Simulation summary

Compound; Case; Theory; Remark; Calculated electronic band gap with a field of 2 V/nm applied [eV]
WSe2 (4 ML, layer sequence AbA BcB AbA BcB); site letters run upward, cations lowercase and anions uppercase, external field D/ε0 measured along the upward surface normal, nuclei fixed; r2SCAN+rVV10; not checked against measurements; 0.970
a parallel bilayer of MoSe2 in AbA BcB stacking; sites lettered from the bottom, anions in capitals, in an applied vertical field D/ε0, positive upward, atoms held fixed; DFT (LDA); not checked against measurements; 1.079
double-layer MoSSe with AbA BcB stacking order and Se-terminated outer surfaces (planes Se, Mo, S, S, Mo, Se); site letters run upward, cations lowercase and anions uppercase, external field D/ε0 measured along the upward surface normal, nuclei fixed; rev-vdW-DF2; not checked against measurements; 0.849